Computed values

- LiTl2TiCl6, (10-10) film, about 12 Å thick (on the ordered crystal's own axes), with Br for the outermost Cl: r²SCAN ionization energy 4.76 eV
- (010) CsHgBrI₂ surface (space group P2₁/m), 16.8-Å-thick slab: LDA ionization energy 6.20 eV
- Cs2TeO2F4 (space group C2/m), (010) surface, 6.3 Å film: PBEsol ionization energy 5.87 eV
- (010) MgCdZnSe₃ surface (space group Imm2), 8.3-Å-thick slab: SCAN+rVV10 ionization energy 6.11 eV
- AcOH (space group F-43m), (110) surface, 10.3 Å film: SCAN ionization energy 4.27 eV
- WMo2Se4Te2 (space group Cm), sheet, 1 layer: rev-vdW-DF2 (remark: doubtful) ionization energy 5.58 eV
- (11-20) KCuTe surface (space group P6₃/mmc), 8.8-Å-thick slab: LDA ionization energy 4.21 eV
- (110) Ca₂AuBi surface (space group Fm-3m), 10.6-Å-thick slab: HSE12 ionization energy 3.38 eV
- (100) Cs₅AuBr₄ surface (space group I4/mmm), 10.2-Å-thick slab: r²SCAN ionization energy 4.56 eV
- (11-20) La₂CoSi surface (space group R3m), 8.1-Å-thick slab: HSE06 ionization energy 2.90 eV
- (001) β-OsP₄ surface (space group P-1), 18.7-Å-thick slab: HISS ionization energy 5.80 eV
- HgZnSeTe (space group Pmn21), (100) surface, 6.4 Å film: r²SCAN ionization energy 5.49 eV
- (0001) Mg₃BN₃ surface (space group P6₃/m), 6.7-Å-thick slab: r2SCAN+D4 ionization energy 5.03 eV
- (010) Rb₂AgCl₇ surface (space group C2/m), 10.3-Å-thick slab: PBEsol ionization energy 6.83 eV
- (100) Cs₂Rb₂OAt₂ surface (space group I4/mmm), 5.7-Å-thick slab: HSE06 ionization energy 3.82 eV
- Hf4ZrS8Te2, sheet: optPBE-vdW ionization energy 5.26 eV
- BeZn3Se4 (space group I-42m), (100) surface, 11.0 Å film: HSEsol ionization energy 6.62 eV
- ZrSn2SSe5 (space group Cm), sheet, 1 layer: LDA (remark: doubtful) ionization energy 6.09 eV
- (001) Ta₂TiO₆ surface (space group P4₂/mnm), 4.4-Å-thick slab: r2SCAN+rVV10 ionization energy 4.71 eV
- (11-20) RbLiSnCl₆ surface (space group P312), 13.0-Å-thick slab: HSE06 ionization energy 7.43 eV
- VPO₅, Va_V× defect in a sheet, simulation box of 28 atoms: r²SCAN (remark: doubtful) ionization energy 8.30 eV
- (010) In₃Al₂NP₄ surface (space group Cm), 7.8-Å-thick slab: r2SCAN+rVV10 ionization energy 5.70 eV
- (010) ordered PbS₀.₂Te₀.₈ surface (space group C2/m), 4.5-Å-thick slab: BEEF-vdW ionization energy 4.76 eV
- Ga4N2PAs (space group Cm), (010) surface, 8.8 Å film: PBEsol ionization energy 4.87 eV
- SnTeS₄ (space group Pmn2₁), 2D sheet, layer count 4: HSE06+D3(BJ) ionization energy 6.25 eV
- (100) B₅N₄P surface (space group I-4), 9.0-Å-thick slab: mBEEF ionization energy 5.52 eV
- (10-10) SrSn₂Se₃ surface (space group P-3m1), 7.4-Å-thick slab: PBEsol ionization energy 4.87 eV
- (010) ScBiSe₃ surface (space group P2₁/m), 7.9-Å-thick slab: WC ionization energy 5.58 eV
- (100) KAuCl₂ surface (space group C2/m), 4.1-Å-thick slab: WC ionization energy 6.07 eV
- (100) Ga₃PAs₂ surface (space group C2), 17.8-Å-thick slab: r²SCAN ionization energy 5.24 eV
- (0001) Bi₂S₃ surface (space group R-3c), 12.4-Å-thick slab: HSE06 ionization energy 5.19 eV
- (100) CsTiSeS₂ surface (space group P-1), 16.1-Å-thick slab: HSE06 ionization energy 5.52 eV